DFT results

According to strained cells' levels (r2SCAN, without spin-orbit coupling), Ga2ZnGeN4 (space group Pmn21) (temperature: 600, bands: hse06, carriers: holes, doping: 19) has a valence-band deformation potential of 1.8 eV.

According to strained cells' levels (r2SCAN, without spin-orbit coupling), inverse spinel zinc orthostannate (space group Imma) has a valence-band deformation potential of 1.9 eV.